compound	symmetry	case	method	remark	phonon heat conductivity at a temperature of 200 K [W/(m·K)]	phonon heat conductivity at a temperature of 400 K [W/(m·K)]	phonon heat conductivity at a temperature of 600 K [W/(m·K)]
zinc blende aluminum phosphide	F-43m	O-on-P substitution (OP), 1×10²⁰ cm⁻³ defects in the -1 charge state, O displaced from the lattice site on relaxation, without phonon–carrier scattering	PBEsol (partly with r²SCAN force constants) + T-matrix and Boltzmann transport	the same calculation in r2SCAN missed its lab check on dopants that give free carriers; the defect's scattering is probably a little low	60.7	33.1	23.3